{"formula": "GeV2O4(OH)2", "sg": "Pnma", "xc": "r2SCAN+U", "formation enthalpy [eV/atom]": -2.0}
{"formula": "Mg13BeSn13SiP28", "sg": "C2", "xc": "r2SCANh", "formation enthalpy [eV/atom]": -0.4}
{"formula": "Lu₆PtCl₁₀", "sg": "P-1", "xc": "r2SCAN+rVV10", "formation enthalpy [eV/atom]": -2.2}
{"formula": "NiO₂", "sg": "I4₁/amd", "xc": "r2SCAN+U", "formation enthalpy [eV/atom]": -0.5}
{"formula": "CaB₂C₂", "sg": "I4/mcm", "xc": "DFT-r2SCAN", "formation enthalpy [eV/atom]": -0.4}
{"formula": "ZnTi₅Nb₆O₂₆", "sg": "P2/m", "xc": "DFT-r2SCAN", "formation enthalpy [eV/atom]": -3.0}
{"formula": "Pb₂MgZn₇Sn₂O₈", "sg": "P1", "xc": "r2SCAN+rVV10", "formation enthalpy [eV/atom]": -1.3}
{"formula": "IrAl₃", "sg": "P6₃/mmc", "xc": "DFT-r2SCAN", "formation enthalpy [eV/atom]": -0.7}
{"formula": "AlNbSe₂I₅", "sg": "C2/m", "xc": "rev-vdW-DF2", "formation enthalpy [eV/atom]": -0.6}
{"formula": "BaCuGa", "sg": "C2/m", "xc": "DFT-r2SCAN", "formation enthalpy [eV/atom]": -0.3}
{"formula": "YTi₂O₅F", "sg": "Pnma", "xc": "DFT-HSE06", "formation enthalpy [eV/atom]": -3.5}
{"formula": "Hf₂V₂O₉", "sg": "Cmce", "xc": "DFT-r2SCAN", "formation enthalpy [eV/atom]": -3.1}